Computed values

crystal, system, method, shortest adsorbate–surface S–Pd distance [Å]
EtSH/Pd(111) (clean surface), "coverage 0.95 per nm², intact", vdW-DF2, 2.42